Computed values

An In atom (bonded to 6 O at 2.11 to 2.34 Å) in amorphous oxide of In and Ga in the atomic ratio 3:1 (pristine structure from quench run 3) was studied in r2SCAN (remark: such values missed their lab check, which had only other elements; a learned potential made the glass), where its C_Q(¹¹⁵In) equals -160 MHz and its EFG asymmetry parameter η equals 0.41. Within r2SCAN-D4//ωB97X-D3(BJ), the reaction GeH2(SiH3)(g) → GeH(SiH3)(g) + H(g) (remark: not checked against measurements) is found to have a 0 K bond dissociation energy of 2.72 eV. Within PBEsol ΔSCF on r2SCAN+rVV10 geometries, a Ta atom (bonded to 5 Cl, and to 3 Ru of the surface) of intact adsorbed TaCl5 on uncovered (0001) face of ruthenium (adsorbed at an areal density of 0.99/nm²) (remark: not checked against measurements; less sure for a transition metal in a compound) is found to have a Ta 4f7/2 binding energy shift relative to Ta bonded to 5 Cl in gas-phase TaCl5, with the work function of the adsorbate-free surface added of -4.28 eV. a freestanding Hf0.5Zr0.5O2 membrane with (010) faces and 6 cation layers, derived from the polar oIII polymorph (Pca2_1) (polar c axis, alternating Hf and Zr planes, under +1.5% biaxial strain, clean surfaces) was studied in one-shot HSE06 on r2SCAN+rVV10 orbitals and geometries (remark: not checked against measurements; it may have no barrier to the lower form; only metastable), where its surface energy (mean of both faces, relative to the equally strained crystal) equals 1.76 J/m2 and its total energy referenced to the zero-strain bulk monoclinic phase (space group P21/c) equals 584.5 meV per cation. the process e⁻ + TaCl2(OH) → TaCl2⁻ + OH (DEA, gas phase) was studied in PBE0-D3(BJ)//ωB97X-D3(BJ) (remark: not checked against measurements; a ground state's spin is unsure), where its thermodynamic threshold energy at 0 K equals 3.90 eV. Within optB88-vdW//rev-vdW-DF2, the reaction EtCpH* → (EtCp)* + H* on Ni-terminated δ-Ni2Si(100) (axes b < a < c) (EtCpH: 1-ethylcyclopentadiene) (remark: not checked against measurements) is found to have a ΔEr (each adsorbed species calculated separately) of 0.29 eV. Dy-substituted Pbca HfO2 (antipolar orthorhombic), Dy/(all cations) = 12.5%, compensating O vacancy site fraction = 3.12% (fully relaxed, single Hf28Dy4O62 SQS) was studied in r2SCAN+rVV10, where its average effective coordination number of Dy equals 6.7, its average bond distance of Dy to its bonded neighbors equals 2.293 Å, its average effective coordination number of Hf equals 6.6, its average bond distance of Hf to its bonded neighbors equals 2.126 Å, its average effective coordination number of O equals 3.4 and its average bond distance of O to its bonded neighbors equals 2.138 Å. Within ωB97M-V/SMD//B3LYP-D4, the aqueous cleavage of the In-N bond of In(OH)2(H2O)-NHIn(OH)2(H2O) (a cluster model of InN) by H2O2 (keeping its O-O bond) (3 additional explicit water molecules, 1 M etchant, pathway in which the metal first binds the incoming group) (remark: this method missed its lab check; includes the metal's uptake of water; the metal may hold too few waters; forms with a further bridge, which can be much lower, were left out) is found to have a Gibbs free energy of association of the separated reactants into the reactant complex at 25 °C of -31.7 kJ/mol, a ΔG at 25 °C from the separated reactants to the first transition state (In–O bond formation with hydrogen transfer) of 0.7 kJ/mol, a ΔG of the intermediate vs. separated reactants (bond intact, new ligand other than H2O on the metal, 25 °C) of -28.2 kJ/mol, a Gibbs free energy of TS2 (In–N bond cleavage) relative to the separated reactants at 25 °C of 35.9 kJ/mol and a relative Gibbs energy of the post-reaction complex (25 °C, separated reactants as zero) of -20.0 kJ/mol. NO/W(110) was studied in RPBE//rev-vdW-DF2 (remark: the same calculation in rev-vdW-DF2 missed its lab check; some starts fell apart, so it may be short-lived), where its adsorption energy E_ads (negative = bound) equals -3.01 eV and its formation energy referenced to gas-phase NH3, H2O and H2 equals 1.09 eV. An Ag_i center in polar orthorhombic hafnium oxide (Pca21, orthorhombic) was studied in r2SCAN, where its nearest-neighbour Ag–O distance, charge state +3 equals 1.95 Å, its nearest-neighbour Ag–O distance, charge state +2 equals 2.01 Å, its nearest-neighbour Ag–O distance, charge state +1 equals 2.10 Å and its nearest-neighbour Ag–O distance, charge state -1 equals 2.29 Å. A v_Al center in Mo3Al (Pm-3n, cubic) was studied in r2SCAN + transition-state theory with r2SCAN vibrations (remark: this method missed its lab check on diffusion in compounds), where its lg D of the migrating defect, D in cm² s⁻¹, 300 °C equals -34.5. the Cl_O defect in a-In-Zn-O (In/Zn = 1/5) (O site, first-shell Zn at 1.94, 1.94, 2.03 and 2.14 Å in the undefected cell) was studied in HSE06 (relaxed in HSE06) (remark: a learned potential made the glass; not checked against measurements; one site in one model), where its reaction energy for filling the oxygen vacancy with ½Cl2 (charge state 0 → +1, Fermi level at the CBM, negative if favorable) equals -2.36 eV and its reaction energy for filling the oxygen vacancy with ½Cl2 (charge state +2 → +1, Fermi level at the CBM, negative if favorable) equals -1.68 eV. Within PBEsol (partly with r2SCAN force constants) + T-matrix and Boltzmann transport, a Mg_Ge center in zincblende GeSi (F-43m, cubic) (1×10²⁰ neutral defects per cm³, each with 2 unpaired electrons, host modeled as ordered) (remark: the same calculation in r2SCAN missed its lab check; leaves out scattering by the defect's spin or reorientation; the change in the bonds probably reaches beyond the atoms calculated; rough, as its electronic state depends on the k-points; the real, disordered material conducts heat much less well) is found to have a lattice contribution to thermal conductivity at 300 K including boundary scattering with Lb = 20 nm of 6.80 W/mK, a lattice contribution to thermal conductivity at 300 K including boundary scattering with Lb = 100 nm of 13.0 W/mK and a lattice contribution to thermal conductivity at 300 K including boundary scattering with Lb = 1000 nm of 21.9 W/mK. the gas-phase protolysis Rh(CH2CHCH2)3 + CH3OH → Rh(CH2CHCH2)2(CH3O) + CH3CHCH2 was studied in PBE0-D3(BJ)//ωB97X-D3(BJ) (remark: the same calculation in ωB97M-V missed its lab check on activation energies; the saddle lies below the separated products), where its enthalpy of the singlet transition state relative to the separated reactants at 298 K equals 43.6 kJ/mol. an interstitial Li atom in borosilicate glass with a B:Si ratio of 4:15 (for q = 0, averaged over cells with only the lowest-energy site of each counted) was studied in r2SCAN (remark: not checked against measurements; the glass is a bond-switching model; charge or spin leaves the guest in some cells), where its solution energy with respect to elemental bulk Li equals 0.51 eV and its insertion energy relative to an isolated Li atom equals -1.07 eV. Within transition-state theory with Eckart tunneling on ωB97M-V//ωB97X-D3(BJ), the gas-phase reaction Hf(CH3)2Cp2 + cyclo[NHSiH2NHSiH2] → Hf(NHSiH2NHSiH2CH3)(CH3)Cp2 (second reactant: a molecular model of a silazane ring of two Si; surface modeled: silicon nitride) (remark: not checked against measurements; a structure keeps a stray imaginary mode) is found to have a log10 of the per-collision reaction probability at 100 °C in the high-pressure limit of -14.9, a log10 of the per-collision reaction probability at 200 °C in the high-pressure limit of -13.4, a log10 of the per-collision reaction probability at 300 °C in the high-pressure limit of -12.5 and a log10 of the per-collision reaction probability at 400 °C in the high-pressure limit of -11.8.